Computed values

We ran HSE06 on Sc on C's site in C (Fd-3m) (charge 0, spin 1/2, about Cs symmetry, nucleus: C with 4 C at 1.51 to 1.55 Å, 2.2 Å from the atom with the most spin, mean of 2 alike) and found that its isotropic HFCC for ¹³C is 12.2 MHz, its axial component b of the carbon-13 hyperfine tensor (A∥ = a + 2b) is 2.24 MHz, its atomic spin population (Voronoi partitioning) is 0.015 electrons, its net s-electron spin within the atom's projector augmented-wave sphere is 0.002 electrons and its spin-up minus spin-down p occupation in the atom's PAW sphere is 0.009 electrons. We ran HSE06 on r2SCAN geometries on Ca-doped InP (F-43m, 6.25% of In sites substituted, 1.2×10²¹ cm⁻³) (periodic doping, neutral charge state, lattice vectors held at pristine r2SCAN+rVV10 values, SOC off) (remark: not checked against measurements) and found that its root-mean-square matrix element for hole scattering by dopants, multiplied by the cell volume, at wavevector transfer 0.76 Å⁻¹ and 0.25 eV from the band edge is 34 eV Å³.